formula & symmetry & system & functional & remark & result \\
\hline
Ta4N3 & I4/mmm & Cu on Ta's site, an ordered alloy, the lowest of the inequivalent sites, rich limits set by the pure elements or spontaneous vacancies, ignoring other compounds & PBEsol on r2SCAN geometries & not checked against measurements & solution energy of Cu under Ta-rich conditions, relative to bulk Cu 1.80 eV; solution energy of Cu under N-rich conditions, relative to bulk Cu 0.79 eV \\
an extra Tl atom in organosilicate glass (SiCOH) with two methyl groups to three Si & - & charge 0, mean over cells' lowest sites & DFT (r2SCAN) & not checked against measurements; the glass is a bond-switching model & dissolution energy relative to bulk Tl 1.81 eV; incorporation energy relative to an isolated Tl atom -0.27 eV \\
OH-containing amorphous SiO$_{2}$ (OH/Si molar ratio 1/6, cell composition Si$_{36}$O$_{75}$H$_{6}$) & - & one Xe atom, most favorable site in one cell, center to nearest glass atom 3.08 Å before insertion, shortest contact after insertion 3.21 Å for Xe–O & PBE0-D3(BJ) on r2SCAN+rVV10 geometries & not checked against measurements; the glass is a bond-switching model & E$_{sol}$ (vs. free gas, < 0 if bound) -0.09 eV \\
hexagonal ruthenium metal & P6$_{3}$/mmc & Al substitutional & DFT (r2SCAN) & not checked against measurements & dissolution energy of Al, referenced to bulk Al -0.77 eV \\
additional silver atom in the amorphous SiO$_{2}$ matrix & - & q = +1, E$_{F}$ = E$_{g}$/2 above the VBM, average of the lowest-energy sites of all cells & DD-PBE0 on r2SCAN geometries & not checked against measurements; a learned potential made the glass & incorporation energy relative to an isolated Ag atom -1.58 eV \\
cubic RuTi & Pm$\bar{3}$m & Ti-site Cu, rich limits from the elemental reference phases or the onset of spontaneous vacancy formation, neglecting secondary compound phases & PBEsol on r2SCAN geometries & not checked against measurements; may not be converged with the cell's size & solution energy of Cu under Ru-rich conditions, relative to bulk Cu 0.27 eV; solution energy of Cu under Ti-rich conditions, relative to bulk Cu 1.78 eV \\
a-SiOCN containing 11 at.% H (Si$_{40}$O$_{40}$N$_{18}$C$_{10}$H$_{14}$ cell) & - & one HF molecule, most favorable site in one cell, center to nearest glass atom 2.18 Å before insertion, shortest contact after insertion 1.50 Å for H–O & PBE0-D3(BJ) on r2SCAN+rVV10 geometries & not checked against measurements; the glass is a bond-switching model; for the intact gas, which may also react with the glass & E$_{sol}$ (vs. free gas, < 0 if bound) -0.70 eV \\
hexagonal Ti$_{2}$AlC & P6$_{3}$/mmc & interstitial H, H at its most stable position, relative to H$_{2}$ gas & r2SCAN+rVV10 on rescaled r2SCAN geometries & not checked against measurements & solution energy without ZPE correction -0.36 eV; ZPE-corrected solution energy (ZPE from r2SCAN) -0.25 eV \\
OSG network (SiCOH) of composition Si$_{30}$C$_{10}$O$_{55}$H$_{30}$ with a third as many CH3 groups as silicon atoms & - & one Cl2 molecule, most favorable site in one cell, center to nearest glass atom 2.51 Å before insertion, shortest contact after insertion 2.92 Å for Cl–H & rev-vdW-DF2 on r2SCAN+rVV10 geometries & not checked against measurements; the glass is a bond-switching model & E$_{sol}$ (vs. free gas, < 0 if bound) -0.51 eV \\
additional calcium atom in the amorphous Si$_{3}$N$_{4}$ matrix & - & in the 0 charge state, mean over the most stable site of each cell & DD-PBE0 on r2SCAN geometries & not checked against measurements; a learned potential made the glass; the guest binds to a flaw of the glass in some cells & incorporation energy relative to an isolated Ca atom -3.68 eV \\
methyl-terminated OSG (SiCOH) with Me/Si = 1.0 (Si$_{22}$C$_{22}$O$_{33}$H$_{66}$ cell) & - & one HCl molecule, most favorable site in one cell, center to nearest glass atom 1.41 Å before insertion, shortest contact after insertion 1.78 Å for H–O & r2SCAN+rVV10 & not checked against measurements; the glass is a bond-switching model & E$_{sol}$ (vs. free gas, < 0 if bound) -0.45 eV; E$_{sol}$(with ZPE) − E$_{sol}$(without ZPE) 0.06 eV \\
Ni2Al3 & P-3m1 & interstitial C, most stable site, C next to 1 Ni and 4 Al, C taken from diamond & RPBE on rescaled r2SCAN geometries & not checked against measurements & solution energy without ZPE correction 2.68 eV \\
cubic palladium & Fm$\bar{3}$m & interstitial H, most stable site without zero-point energy, H next to 4 Pd, H taken from H2 gas & DFT (r2SCAN) & run without spin, though r2SCAN would give the crystal moments & solution energy without ZPE correction -0.09 eV \\
cubic IrAl & Pm$\bar{3}$m & interstitial P, ground-state configuration, P adjacent to 2 Al and 4 Ir, P2 gas as the P reservoir & DFT (r2SCAN) & not checked against measurements; the real crystal is probably full of vacancies, unlike this ideal one; the small cell strains the interstitial, raising its energy & solution energy without ZPE correction 6.02 eV; solution energy E$_{sol}$ including zero-point energy 6.08 eV \\
an extra Zn atom in hydrogenated amorphous carbon (a-C:H) with 36% H & - & charge 0, mean over cells' lowest sites & PBEsol on r2SCAN geometries & not checked against measurements; the glass is a bond-switching model; the glass settled further in some cells & dissolution energy relative to bulk Zn 1.92 eV; incorporation energy relative to an isolated Zn atom 0.34 eV \\
tetragonal Nb$_{4}$N$_{3}$ & I4/mmm & Nb-site Co, lowest-energy inequivalent site, rich limits bounded by the elemental phases or spontaneous vacancy formation, competing compounds not considered & RPBE on r2SCAN geometries & not checked against measurements & solution energy of Co under Nb-rich conditions, relative to bulk Co 2.23 eV; solution energy of Co under N-rich conditions, relative to bulk Co 0.86 eV \\
silicon oxycarbide (amorphous, 9 at% C, 0 at% H, model formula Si$_{42}$C$_{10}$O$_{64}$) & - & one HF molecule, most favorable site in one cell, center to nearest glass atom 2.62 Å before insertion, shortest contact after insertion 1.69 Å for H–O & r2SCAN on r2SCAN+rVV10 geometries & not checked against measurements; the glass is a bond-switching model; for the intact gas, which may also react with the glass & E$_{sol}$ (vs. free gas, < 0 if bound) -0.42 eV \\
hexagonal tantalum disilicide & P6$_{2}$22 & Ta-site Mg & PBEsol on r2SCAN geometries & not checked against measurements & Mg impurity formation energy, referenced to bulk Mg and bulk Ta 2.64 eV \\
Mo interstitial in carbon-doped oxide (SiCOH) with CH3:Si = 2:3 & - & in the 0 charge state, mean over the most stable site of each cell & r2SCAN+rVV10 on r2SCAN geometries & not checked against measurements; the glass is a bond-switching model & dissolution energy relative to bulk Mo 4.79 eV; incorporation energy relative to an isolated Mo atom -1.20 eV \\
SiO$_{2}$ in the amorphous state & - & one NO molecule, most favorable site in one cell, center to nearest glass atom 2.96 Å before insertion, shortest contact after insertion 2.77 Å for N–O & PBE0-D3(BJ) on r2SCAN+rVV10 geometries & not checked against measurements; a learned potential made the glass; the search can miss sites where the gas takes an electron or reacts & E$_{sol}$ (vs. free gas, < 0 if bound) -0.26 eV \\
cubic titanium monocarbide & Fm$\bar{3}$m & Ti-site Zn & DFT (r2SCAN) & not checked against measurements & Zn impurity formation energy, referenced to bulk Zn and bulk Ti 6.42 eV \\
single Zn impurity atom in a borosilicate glass of composition four B to 15 Si & - & in the 0 charge state, mean over the most stable site of each cell & DFT (r2SCAN) & not checked against measurements; the glass is a bond-switching model & dissolution energy relative to bulk Zn 1.34 eV; incorporation energy relative to an isolated Zn atom -0.14 eV \\
cubic cobalt disilicide & Fm$\bar{3}$m & Si-site Ti, rich limits from the elemental reference phases or the onset of spontaneous vacancy formation, neglecting secondary compound phases & DFT (r2SCAN) & not checked against measurements & solution energy of Ti under Co-rich conditions, relative to bulk Ti -0.73 eV; solution energy of Ti under Si-rich conditions, relative to bulk Ti -0.12 eV \\
additional indium atom in the amorphous Ta$_{2}$O$_{5}$ matrix & - & q = +1, E$_{F}$ = E$_{g}$/2 above the VBM, average of the lowest-energy sites of all cells & PBEsol on r2SCAN geometries & not checked against measurements; a learned potential made the glass & dissolution energy relative to bulk In -0.39 eV; incorporation energy relative to an isolated In atom -3.12 eV \\